Simulation summary

We ran r2SCAN meta-GGA on Cu<sub>2</sub>NV<sub>3</sub> (P4<sub>1</sub>32, no. 213) and found that its reflectivity for light of wavelength 450 nm is 55 %, its reflectivity for light of wavelength 550 nm is 59 %, its reflectivity for light of wavelength 633 nm is 61 % and its reflectivity for light of wavelength 650 nm is 60 %.
When Au<sub>2</sub>RhSc<sub>3</sub> (P4/mmm, no. 123) is calculated with r2SCAN meta-GGA, the reflectivity for light of wavelength 450 nm is 26 %, the reflectivity for light of wavelength 550 nm is 34 %, the reflectivity for light of wavelength 633 nm is 50 % and the reflectivity for light of wavelength 650 nm is 54 %.
When As<sub>2</sub>AuHf<sub>6</sub> (P-62m, no. 189) is calculated with r2SCAN meta-GGA, the reflectivity for light of wavelength 450 nm is 49 %, the reflectivity for light of wavelength 550 nm is 53 %, the reflectivity for light of wavelength 633 nm is 56 % and the reflectivity for light of wavelength 650 nm is 57 %.
When GaInPt<sub>2</sub> (Pmmn, no. 59) is calculated with r2SCAN meta-GGA, the reflectivity for light of wavelength 450 nm is 50 %, the reflectivity for light of wavelength 550 nm is 52 %, the reflectivity for light of wavelength 633 nm is 53 % and the reflectivity for light of wavelength 650 nm is 53 %.